[r2SCAN+rVV10//rev-vdW-DF2] CH3NHCCH2/Co(0001) (remark: the same calculation in rev-vdW-DF2 missed its lab check): formation energy referenced to gas-phase CH4, NH3 and H2 = 2.99 eV
[DFT-r2SCAN] V_O filled by two H in amorphous Ga-Zn-O, Ga:Zn = 2:1, mean over sites (remark: a learned potential made the glass; not checked against measurements): ΔE‡ of the lowest-barrier H hop among metals, defect charge 0 = 0.84 eV, minimum elementary-step reaction barrier from two metal-coordinated H to H2 (defect charge 0) = 1.33 eV, minimum elementary-step reaction barrier from two metal-coordinated H to one metal-coordinated H plus a hydroxyl (defect charge 0) = 1.72 eV
[optB88-vdW//rev-vdW-DF2] dissociation of adsorbed cyclo[CH2CH2CH2CH2CH2CH] into cyclo[CH2CH2CH2CH2CHCH]* and H* on Mo(110) (remark: not checked against measurements): reaction energy for separately adsorbed reactants and products = -0.62 eV
[r2SCAN+rVV10 on rev-vdW-DF2 geometries] adsorbate-free Cu(100) surface, ordered monolayer of the sulfonic acid C12H26O3S (R-SO3H → RSO3* + ½ H2, R = dodecyl), 3.94 molecules per nm², 1 per cell (remark: not checked against measurements): grafting energy per molecule from the vapour onto the ungrafted surface (favourable when negative) = -2.61 eV, Φ_bare = 4.66 eV